Computed values

## Ca3Cu2Ga9 (C2/m), neutral Ga vacancy (6-fold site), 28-atom cell, from the pure elements
hybrid DFT (HSE06) results
remark: doubtful: it includes the strain energy of another functional's geometry
formation energy E_f: 1.2 eV

## Sr2CdPAs (#36)
DFT (r2SCAN) results
electron effective mass: 0.16 m₀

## Ca2NbN3 (C2/c)
PET-OMat-S (machine-learned potential) results
heat of formation: -1.2 eV atom⁻¹

## BaPdZnSb2 (#129), (110) face, 7.1 Å thin film
vdW-DF2 results
remark: doubtful: it includes the strain energy of another functional's geometry
surface formation energy: 0.4 J/m^2

## LiMgPdSn-type CrFeCoGe, (110) face, 8.0 Å thin film
SevenNet-0 (machine-learned potential) results
surface formation energy: 1.7 J/m^2

## zinc-blende magnesium telluride, Bi_Mg defect, 1/16 substitution
DFT (r2SCAN) results
unit-cell edge length a: 6.512 angstrom
average distance from the dopant site to its 4 nearest neighbors: 3.116 angstrom
atomic volume change ΔΩ/Ω0: 2.169 %

## ordered Ga0.5Al0.5P (#166), (11-20) face, 5.8 Å thin film
HISS+SOC results
valence band maximum below the vacuum level: 5.6 eV

## SrFeO6I (#149), (11-20) face, 5.2 Å thin film
DFT-PBEsol results
remark: not the ground state; doubtful: two programs disagree under PBEsol
net magnetic moment μ: 0.1 μB per atom

## CmPd3 (#221), (111) face, 4.7 Å thin film
r2SCAN+SOC results
remark: not the ground state
E_vac − EF: 3.9 eV

## LiNbO3-type magnesium metatitanate (#161), Ge_Ti defect, 1/8 substitution
DFT (r2SCAN) results
unit-cell edge length a: 5.058 angstrom
c-axis length: 13.65 angstrom
average distance from the dopant site to its 3 nearest neighbors: 1.848 angstrom
atomic volume change ΔΩ/Ω0: -0.919 %

## IrCo2NiGa4 (#166), (10-10) face, 4.7 Å thin film
HSEsol results
net magnetic moment μ: 0.5 μB per atom

## SrAu3 (R-3m)
TM results
computed band gap: 0.0 eV